Simulation summary

Q: What does DFT-r2SCAN give for YAu4Bi [P6/mmm]?
A: The ρλ product along the least favorable axis is 15.0 ×10⁻¹⁶ Ω m².

Task: estimate the r²SCAN+rVV10 shifted to the HSE06 gap result for C11H10ClNO2S [P-1].
Answer: RI at 589 nm (vibration direction 34° from b) 1.59, refractive index at 589 nm at 28° to the c axis 1.82 and refractive index at 589 nm for light polarized at 38° to a 1.95

Q: What does r²SCAN+rVV10 give for AgPbPuSe3 [P21/m]?
A: The depth of the other spin channel's band edge below the valence band maximum is 0.58 eV and the spin splitting between the conduction band edges is 0.68 eV.

Task: estimate the DFT-r2SCAN result for La2Rh5Sb2 [P4/mmm].
Answer: Sb 5s orbital occupancy per atom 1.4, EF-referenced center of mass of the occupied Sb 5s partial DOS -10.61 eV, Sb 5p orbital occupancy per atom 3.3 and EF-referenced center of mass of the occupied Sb 5p partial DOS -4.17 eV

Task: estimate the r²SCAN+rVV10 result for hydronium hydrogen sulfate [P21/c].
Answer: C44 20.9 GPa, C55 11.1 GPa, C66 7.2 GPa, C15 8.5 GPa, C25 -1.8 GPa and C35 -2.0 GPa

Q: What does r²SCAN + SOC give for Tl2ZnCl2F2 [C2/m]?
A: The energy separation of the spin-split valence bands is 0.00 meV, the valence-band spin-splitting strength αv is 0.00 eV Å, the spin-orbit-induced spin splitting in the conduction band is 0.00 meV and the linear spin-splitting coefficient of the conduction band is 0.00 eV Å.

Task: estimate the r²SCAN+rVV10 result for YAgSnTe3 [P21/m].
Answer: b-axis hole effective mass 0.29 m0, mh* (10° from c*) 0.78 m0 and hole effective mass at 10° from the a axis 0.84 m0

Q: What does r²SCAN+rVV10 give for KAg2Br4 [C2/c]?
A: The density of states at the Fermi level is 0.68 per eV per atom.

Task: estimate the r²SCAN+rVV10 result for C11H11N3O2 [Cc].
Answer: mean Bader effective charge QB of C 0.35 e, mean Bader effective charge QB of H 0.14 e, mean Bader effective charge QB of O -1.22 e and mean Bader effective charge QB of N -0.99 e

Task: estimate the r²SCAN+U result for MnAlW2O8 [Pc].
Answer: minimum tungsten–oxygen bond distance d_min 1.81 Å, minimum aluminum–oxygen bond distance d_min 1.83 Å and minimum manganese–oxygen bond distance d_min 2.03 Å

Q: What does DFT-r2SCAN give for ScTi2AlN [P4/mmm]?
A: The absolute value of the nuclear quadrupole coupling constant of titanium is 58.1 MHz, the max. NQR freq. (Ti) is 12.3 MHz, the principal EFG component Vzz at the Al site is 0.32 ×10²¹ V/m², the EFG asymmetry parameter η at the Al site is 0.00, the absolute value of the nuclear quadrupole coupling constant of aluminum is 1.13 MHz and the max. NQR freq. (Al) is 0.340 MHz.

Q: What does r²SCAN+rVV10 give for Zn4TeSe3 [R3m]?
A: The m* of holes parallel to the (001) plane is 0.44 m0.

Q: What does DFT-r2SCAN give for Ti5Sn3B [P63/mcm]?
A: The intraband plasma frequency is 2.60 eV, the r.m.s. Fermi speed is 2.46 ×10⁵ m/s, the bulk resistivity × electron mean free path is 19.5 ×10⁻¹⁶ Ω m², the minimum plasma energy ħω_p is 1.73 eV, the maximum plasma frequency is 3.78 eV and the resistivity–mean free path product along the best axis is 9.60 ×10⁻¹⁶ Ω m².

Task: estimate the r²SCAN shifted to the HSE06 gap result for Ba2CdWO6 [C2/m].
Answer: refractive index in the long-wavelength limit 2.09, high-frequency relative permittivity 4.39, refractive index at a wavelength of 589 nm 2.15, birefringence Δn at long wavelengths 0.007, birefringence (λ = 589 nm) 0.008 and Abbe no. 29

Q: What does DFT-r2SCAN give for Ti2FeNiIr2In2 [P-4m2]?
A: The heat of formation is -0.45 eV atom⁻¹.

Task: estimate the r²SCAN+rVV10 result for La3PSe2 [P-3m1].
Answer: ρλ product along the least favorable axis 17.8 ×10⁻¹⁶ Ω m²

Q: What does r²SCAN+U give for YCrO3 [Pnma]?
A: The principal EFG component Vzz at the Y site is -7.41 ×10²¹ V/m², the EFG asymmetry parameter η at the Y site is 0.27, the principal EFG component Vzz at the Cr site is 0.80 ×10²¹ V/m², the EFG asymmetry parameter η at the Cr site is 0.76, the absolute value of the nuclear quadrupole coupling constant of chromium is 2.91 MHz and the max. NQR freq. (Cr) is 1.59 MHz.

Task: estimate the DFT-r2SCAN result for RuPO4 [Cmcm].
Answer: mean Bader effective charge QB of Ru 1.68 e, mean Bader effective charge QB of P 3.86 e and mean Bader effective charge QB of O -1.38 e

Task: estimate the DFT-r2SCAN result for Ta5Nb [Cmmm].
Answer: real part of the relative permittivity at 633 nm -3.9 and imaginary permittivity ε″ at 633 nm 7.2

Task: estimate the DFT-r2SCAN result for SrRhZn4 [Pmma].
Answer: Im ε_inter at ħω = 3 eV 8.9 and Im ε_inter at ħω = 5 eV 4.9

Q: What does DFT-r2SCAN give for La2YScP4 [P2/m]?
A: The mean Bader effective charge QB of La is 1.69 e, the mean Bader effective charge QB of Y is 1.86 e, the mean Bader effective charge QB of Sc is 1.75 e and the mean Bader effective charge QB of P is -1.75 e.

Task: estimate the DFT-r2SCAN result for La6Zn5Sn [Cmmm].
Answer: N_5d(EF) of La in states/(eV·La atom) 1.58, N_4f(EF) of La in states/(eV·La atom) 0.15, N_3d(EF) of Zn in states/(eV·Zn atom) 0.019, N_5s(EF) of Sn in states/(eV·Sn atom) 0.044 and N_5p(EF) of Sn in states/(eV·Sn atom) 0.65

Q: What does r²SCAN+rVV10 give for CsSrPSe4 [P21/m]?
A: The average Bader volume per Cs atom is 39.1 Å^3, the average Bader volume per Sr atom is 19.6 Å^3, the average Bader volume per P atom is 14.4 Å^3 and the average Bader volume per Se atom is 36.9 Å^3.

Q: What does r²SCAN+rVV10 give for C8H8N2Se [P21/c]?
A: The computed Eg^dir is 3.23 eV.